Relaxed structures from a DFT study of one impact of a neutral 25 eV Cl atom on a rearranged form of bare β-Si3N4(0001); incident along the normal, on a line that passes 1.78 Å from N 0.8 Å below the top and 0.46 Å from Si 1.9 Å below the top

They can include metastable forms, forms that only their symmetry keeps from distorting, and reference structures, such as a clean host or a free molecule. Many lattices were held, and may come from another functional. Learned potentials proposed many of the starting structures, and made any amorphous part.

A slab after an impact (1 Cl, 18 H, 60 N and 45 Si atoms, net moment 1 μB), relaxed in r2SCAN with the first 60 atoms held:
124
Lattice="-6.5791 11.3953 0 -13.1581 0 0 0 0 21.5" pbc="T T F"
H -2.251 0.976 2
H -6.299 1.361 2
H -11.187 1.461 2
H -8.83 4.775 2
H -12.878 5.159 2
H -4.608 5.26 2
H -15.409 8.573 2
H -6.299 8.957 2
H -11.187 9.058 2
H -8.612 1.866 2.36
H -13.816 2.727 2.36
H -3.89 3.005 2.359
H -15.191 5.664 2.36
H -7.236 6.525 2.36
H -10.469 6.803 2.359
H -8.612 9.463 2.36
H -13.816 10.323 2.36
H -17.048 10.602 2.359
N -4.386 0 3.197
Si -2.672 0.212 3.197
Si -5.427 1.379 3.197
Si -11.638 2.207 3.197
N -13.362 2.392 3.197
N -8.549 2.426 3.197
N -4.406 2.779 3.197
N -10.965 3.798 3.197
Si -9.251 4.011 3.197
Si -12.006 5.177 3.197
Si -5.059 6.006 3.197
N -15.128 6.225 3.197
N -6.782 6.191 3.197
N -10.985 6.577 3.197
N -4.386 7.597 3.197
Si -15.83 7.809 3.197
Si -5.427 8.975 3.197
Si -11.638 9.804 3.197
N -13.362 9.989 3.197
N -8.549 10.023 3.197
N -17.564 10.375 3.197
N -8.772 0 4.649
N -2.173 1.02 4.649
N -11.188 1.372 4.649
N -6.376 1.406 4.649
Si -8.099 1.591 4.649
Si -14.31 2.42 4.649
Si -3.908 3.586 4.649
N -2.193 3.799 4.649
N -8.752 4.818 4.649
N -12.955 5.205 4.649
N -4.609 5.171 4.649
Si -14.678 5.389 4.649
Si -7.731 6.218 4.649
Si -10.487 7.384 4.649
N -8.772 7.597 4.649
N -15.331 8.617 4.649
N -11.188 8.969 4.649
N -6.376 9.003 4.649
Si -8.099 9.188 4.649
Si -14.31 10.017 4.649
Si -17.066 11.183 4.649
Si -2.64 0.17 6.049
Si -5.35 1.31 6.071
N -13.407 2.501 6.098
N -8.424 2.45 6.142
N -4.363 2.76 6.117
N -10.93 3.698 6.1
Si -9.245 4.002 6.068
Si -11.927 5.104 6.068
Si -5.15 5.989 6.11
N -15.004 6.251 6.141
N -6.837 6.295 6.104
N -10.97 6.57 6.104
N -4.352 7.513 6.089
Si -15.824 7.806 6.066
Si -5.36 8.92 6.069
Si -11.718 9.772 6.119
N -13.405 10.09 6.107
N -17.548 10.372 6.09
N -10.912 11.306 6.1
Si -11.712 2.154 6.159
N -8.403 10.039 6.163
N -2.359 1.267 7.324
N -8.977 5.104 7.319
N -15.554 8.894 7.325
Si -14.41 2.591 7.5
N -5.001 5.02 7.51
N -11.548 8.811 7.518
N -6.17 1.138 7.621
N -11.536 1.222 7.597
Si -7.848 1.722 7.643
Si -3.921 3.703 7.584
N -12.754 4.912 7.626
Si -14.413 5.539 7.638
Si -7.795 6.34 7.569
Si -10.464 7.477 7.58
N -6.166 8.688 7.625
Si -14.372 10.126 7.571
Si -17.054 11.257 7.57
Si -7.81 9.334 7.694
N -8.742 0.199 7.776
N -15.359 4.028 7.773
N -8.749 7.808 7.801
Si -6.196 4.213 8.613
Si -12.748 8.003 8.609
N -7.657 3.065 8.725
N -14.209 6.856 8.726
Si -4.95 1.418 8.85
Si -11.499 5.197 8.845
Si -18.026 8.912 8.809
N -7.645 10.646 8.815
Si -12.617 0.437 8.913
Si -2.214 0.546 8.912
N -13.929 1.722 8.936
Si -8.773 4.402 8.894
Si -15.335 8.175 8.894
N -17.898 10.572 8.915
N -4.848 3.106 8.985
N -7.264 5.514 9.049
N -11.414 6.885 8.97
N -13.825 9.303 9.044
N -3.782 0.489 9.487
N -10.332 4.283 9.507
N -16.892 7.949 9.481
Cl -12.284 1.008 10.922
